Calculated properties

* two-atom system of uncharged Ti and Cs in free space, most stable electronic state found, E = 0 for the dissociated atoms: scalar-relativistic Hartree-Fock (remark: not checked against measurements) interaction potential at an internuclear distance of 2.2 Å 4.410 eV, interaction potential at an internuclear distance of 2.4 Å 2.909 eV, interaction potential at an internuclear distance of 2.6 Å 2.110 eV, interaction potential at an internuclear distance of 2.8 Å 1.644 eV
* two-atom system of uncharged B and Sb in free space, most stable electronic state found, E = 0 for the dissociated atoms: scalar-relativistic MP2 (remark: not checked against measurements) interaction potential at an internuclear distance of 0.4 Å 1016.1 eV, interaction potential at an internuclear distance of 0.45 Å 754.0 eV, interaction potential at an internuclear distance of 0.5 Å 567.7 eV, interaction potential at an internuclear distance of 0.6 Å 325.8 eV, interaction potential at an internuclear distance of 0.7 Å 191.4 eV, interaction potential at an internuclear distance of 0.8 Å 116.7 eV
* two-atom system of uncharged W and Pb in free space, most stable electronic state found, E = 0 for the dissociated atoms: scalar-relativistic r²SCAN (remark: not checked against measurements; lacks spin-orbit coupling, which matters here) interaction potential at an internuclear distance of 2 Å 3.359 eV, interaction potential at an internuclear distance of 2.2 Å 0.136 eV, interaction potential at an internuclear distance of 2.4 Å -1.391 eV, interaction potential at an internuclear distance of 2.6 Å -1.900 eV
* neutral Sb atom interacting with a second neutral Sb atom in vacuum, most stable electronic state found, E = 0 for the dissociated atoms: scalar-relativistic Hartree-Fock (remark: not checked against measurements) interaction potential at an internuclear distance of 2.4 Å -0.148 eV
* an isolated pair of neutral Fe and W atoms, lowest electronic state found, relative to the separate atoms: scalar-relativistic MP2 (remark: not checked against measurements; lacks spin-orbit coupling, which matters here; less sure, as one determinant describes the pair poorly) interaction potential at an internuclear distance of 1.1 Å 65.74 eV
* two-atom system of uncharged V and Hf in free space, most stable electronic state found, E = 0 for the dissociated atoms: scalar-relativistic MP2 (remark: not checked against measurements; lacks spin-orbit coupling, which matters here; less sure, as one determinant describes the pair poorly; far from CCSD(T), as second order isn't enough) interaction potential at an internuclear distance of 1.5 Å 3.208 eV, interaction potential at an internuclear distance of 1.6 Å -1.239 eV
* two-atom system of uncharged Kr and Pd in free space, most stable electronic state found, E = 0 for the dissociated atoms: scalar-relativistic Hartree-Fock (remark: not checked against measurements) interaction potential at an internuclear distance of 0.7 Å 815.8 eV, interaction potential at an internuclear distance of 0.8 Å 505.6 eV, interaction potential at an internuclear distance of 0.9 Å 310.9 eV, interaction potential at an internuclear distance of 1 Å 191.5 eV, interaction potential at an internuclear distance of 1.1 Å 120.2 eV, interaction potential at an internuclear distance of 1.2 Å 77.02 eV
* two-atom system of uncharged Mg and I in free space, most stable electronic state found, E = 0 for the dissociated atoms: scalar-relativistic LDA (remark: not checked against measurements) interaction potential at an internuclear distance of 1.1 Å 73.11 eV, interaction potential at an internuclear distance of 1.2 Å 50.13 eV, interaction potential at an internuclear distance of 1.3 Å 34.87 eV, interaction potential at an internuclear distance of 1.4 Å 24.19 eV, interaction potential at an internuclear distance of 1.5 Å 16.43 eV, interaction potential at an internuclear distance of 1.6 Å 10.73 eV
* two-atom system of uncharged Tc and Ta in free space, most stable electronic state found, E = 0 for the dissociated atoms: scalar-relativistic LDA (remark: not checked against measurements; lacks spin-orbit coupling, which matters here) interaction potential at an internuclear distance of 1.1 Å 119.5 eV, interaction potential at an internuclear distance of 1.2 Å 67.85 eV, interaction potential at an internuclear distance of 1.3 Å 36.29 eV, interaction potential at an internuclear distance of 1.4 Å 16.94 eV, interaction potential at an internuclear distance of 1.5 Å 5.232 eV, interaction potential at an internuclear distance of 1.6 Å -1.636 eV
* two-atom system of uncharged C and Si in free space, most stable electronic state found, E = 0 for the dissociated atoms: scalar-relativistic LDA (remark: not checked against measurements) interaction potential at an internuclear distance of 1.3 Å -0.928 eV, interaction potential at an internuclear distance of 1.4 Å -3.178 eV, interaction potential at an internuclear distance of 1.5 Å -4.537 eV
* neutral P atom interacting with a second neutral P atom in vacuum, most stable electronic state found, E = 0 for the dissociated atoms: scalar-relativistic Hartree-Fock (remark: not checked against measurements) interaction potential at an internuclear distance of 0.4 Å 1116.8 eV, interaction potential at an internuclear distance of 0.45 Å 818.6 eV, interaction potential at an internuclear distance of 0.5 Å 603.7 eV, interaction potential at an internuclear distance of 0.6 Å 347.3 eV, interaction potential at an internuclear distance of 0.7 Å 214.6 eV, interaction potential at an internuclear distance of 0.8 Å 140.2 eV
* two-atom system of uncharged Cl and W in free space, most stable electronic state found, E = 0 for the dissociated atoms: scalar-relativistic CCSD(T) (remark: not checked against measurements) interaction potential at an internuclear distance of 0.9 Å 209.4 eV
* two-atom system of uncharged H and As in free space, most stable electronic state found, E = 0 for the dissociated atoms: scalar-relativistic MP2 (remark: not checked against measurements) interaction potential at an internuclear distance of 0.05 Å 6443.2 eV, interaction potential at an internuclear distance of 0.07 Å 4043.2 eV, interaction potential at an internuclear distance of 0.1 Å 2376.3 eV, interaction potential at an internuclear distance of 0.125 Å 1662.8 eV, interaction potential at an internuclear distance of 0.15 Å 1215.4 eV, interaction potential at an internuclear distance of 0.2 Å 699.5 eV
* two-atom system of uncharged Si and Au in free space, most stable electronic state found, E = 0 for the dissociated atoms: scalar-relativistic PBE0 (remark: not checked against measurements) interaction potential at an internuclear distance of 0.6 Å 883.8 eV, interaction potential at an internuclear distance of 0.7 Å 525.6 eV, interaction potential at an internuclear distance of 0.8 Å 325.4 eV, interaction potential at an internuclear distance of 0.9 Å 203.2 eV, interaction potential at an internuclear distance of 1 Å 126.0 eV, interaction potential at an internuclear distance of 1.1 Å 78.50 eV
* two-atom system of uncharged F and As in free space, most stable electronic state found, E = 0 for the dissociated atoms: scalar-relativistic CCSD(T) (remark: not checked against measurements) interaction potential at an internuclear distance of 0.5 Å 599.9 eV, interaction potential at an internuclear distance of 0.6 Å 343.7 eV, interaction potential at an internuclear distance of 0.7 Å 208.2 eV, interaction potential at an internuclear distance of 0.8 Å 122.6 eV, interaction potential at an internuclear distance of 0.9 Å 69.54 eV, interaction potential at an internuclear distance of 1 Å 37.82 eV
* two-atom system of uncharged He and Tl in free space, most stable electronic state found, E = 0 for the dissociated atoms: scalar-relativistic ωB97M-V (remark: not checked against measurements; lacks spin-orbit coupling, which matters here) interaction potential at an internuclear distance of 1.2 Å 12.32 eV, interaction potential at an internuclear distance of 1.3 Å 8.429 eV, interaction potential at an internuclear distance of 1.4 Å 5.832 eV, interaction potential at an internuclear distance of 1.5 Å 4.073 eV, interaction potential at an internuclear distance of 1.6 Å 2.863 eV, interaction potential at an internuclear distance of 1.8 Å 1.426 eV
* an isolated pair of neutral F and La atoms, lowest electronic state found, relative to the separate atoms: scalar-relativistic PBE0 (remark: not checked against measurements) interaction potential at an internuclear distance of 1.2 Å 20.48 eV, interaction potential at an internuclear distance of 1.3 Å 10.07 eV, interaction potential at an internuclear distance of 1.4 Å 3.547 eV, interaction potential at an internuclear distance of 1.5 Å -0.651 eV, interaction potential at an internuclear distance of 1.6 Å -3.360 eV
* two-atom system of uncharged Rb and Lu in free space, most stable electronic state found, E = 0 for the dissociated atoms: scalar-relativistic PBE0 (remark: not checked against measurements) interaction potential at an internuclear distance of 1.4 Å 45.39 eV, interaction potential at an internuclear distance of 1.5 Å 32.00 eV, interaction potential at an internuclear distance of 1.6 Å 22.70 eV, interaction potential at an internuclear distance of 1.8 Å 11.74 eV, interaction potential at an internuclear distance of 2 Å 6.234 eV, interaction potential at an internuclear distance of 2.2 Å 3.378 eV
* two-atom system of uncharged Ar and V in free space, most stable electronic state found, E = 0 for the dissociated atoms: scalar-relativistic Hartree-Fock (remark: not checked against measurements) interaction potential at an internuclear distance of 0.2 Å 7994.7 eV, interaction potential at an internuclear distance of 0.25 Å 5105.8 eV, interaction potential at an internuclear distance of 0.3 Å 3355.0 eV, interaction potential at an internuclear distance of 0.35 Å 2296.1 eV, interaction potential at an internuclear distance of 0.4 Å 1622.3 eV, interaction potential at an internuclear distance of 0.45 Å 1177.2 eV
* two-atom system of uncharged O and La in free space, most stable electronic state found, E = 0 for the dissociated atoms: scalar-relativistic MP2 (remark: not checked against measurements; the basis may hold a barely bound electron too tightly) interaction potential at an internuclear distance of 0.35 Å 2293.8 eV
* two-atom system of uncharged Mn and Se in free space, most stable electronic state found, E = 0 for the dissociated atoms: scalar-relativistic MP2 (remark: not checked against measurements) interaction potential at an internuclear distance of 1.6 Å 4.861 eV, interaction potential at an internuclear distance of 1.8 Å 0.003 eV, interaction potential at an internuclear distance of 2 Å -1.772 eV
* two-atom system of uncharged K and Kr in free space, most stable electronic state found, E = 0 for the dissociated atoms: scalar-relativistic r²SCAN (remark: not checked against measurements) interaction potential at an internuclear distance of 0.25 Å 7549.0 eV, interaction potential at an internuclear distance of 0.3 Å 4927.7 eV, interaction potential at an internuclear distance of 0.35 Å 3411.6 eV, interaction potential at an internuclear distance of 0.4 Å 2460.9 eV, interaction potential at an internuclear distance of 0.45 Å 1763.6 eV, interaction potential at an internuclear distance of 0.5 Å 1278.8 eV
* two-atom system of uncharged Mn and Xe in free space, most stable electronic state found, E = 0 for the dissociated atoms: scalar-relativistic LDA (remark: not checked against measurements) interaction potential at an internuclear distance of 1.3 Å 48.11 eV, interaction potential at an internuclear distance of 1.4 Å 32.16 eV, interaction potential at an internuclear distance of 1.5 Å 21.62 eV, interaction potential at an internuclear distance of 1.6 Å 14.52 eV, interaction potential at an internuclear distance of 1.8 Å 6.685 eV, interaction potential at an internuclear distance of 2 Å 3.160 eV
* two-atom system of uncharged Rh and Tl in free space, most stable electronic state found, E = 0 for the dissociated atoms: scalar-relativistic MP2 (remark: not checked against measurements; lacks spin-orbit coupling, which matters here) interaction potential at an internuclear distance of 2.2 Å -1.565 eV, interaction potential at an internuclear distance of 2.4 Å -2.269 eV